Simulation summary

Calculations on an ordered monolayer of the thiol C12H26S (R-SH → RS* + H*, R = dodecyl, H* on a surface anion) on bare m-HfO<sub>2</sub>(-111) surface with r2SCAN+rVV10 on rev-vdW-DF2 geometries (remark: not checked against measurements; a small difference, which magnifies errors; at one density or more, protons moved, so the layer isn't quite the equation's product) yield a differential reaction energy per molecule from 2.29 to 4.58 molecules/nm² (negative = favorable) of -1.8 eV.
Calculations on an ordered monolayer of the alkyne C6H10 (R-C≡CH → RCC* + ½ H2, R = butyl) on adsorbate-free Mo(110) surface with BEEF-vdW on rev-vdW-DF2 geometries (remark: not checked against measurements; a small difference, which magnifies errors) yield a differential reaction energy per molecule from 3.58 to 4.09 molecules/nm² (negative = favorable) of -2.4 eV and a differential reaction energy per molecule from 4.09 to 4.77 molecules/nm² (negative = favorable) of -2.8 eV.
Calculations on an ordered monolayer of the sulfonic acid C18H38O3S (R-SO3H → RSO3* + ½ H2, R = octadecyl) on adsorbate-free Cu(111) surface with optB88-vdW on rev-vdW-DF2 geometries (remark: not checked against measurements; a small difference, which magnifies errors) yield a differential reaction energy per molecule from 3.64 to 4.55 molecules/nm² (negative = favorable) of -3.7 eV and a differential reaction energy per molecule from 4.55 to 5.21 molecules/nm² (negative = favorable) of -2.7 eV.
With r2SCAN+rVV10, we obtain for an inhibitor layer of (dimethylamino)dimethyl(3,3,3-trifluoropropyl)silane (bound by SiMe2(C2H4CF3)(NMe2) → SiC7H15NF3* + ½ H2) on bare Ru(0001) (1.57 nm² cell) (remark: this method missed its lab check on layers' densities and losses) a reaction energy per molecule for raising the grafting density from 0 to 0.6 nm⁻² of -1.74 eV, a reaction energy per molecule for raising the grafting density from 0.6 to 1.3 nm⁻² of -1.43 eV, a reaction energy per molecule for raising the grafting density from 1.3 to 1.9 nm⁻² of -1.23 eV and a reaction energy per molecule for raising the grafting density from 1.9 to 2.5 nm⁻² of -0.18 eV.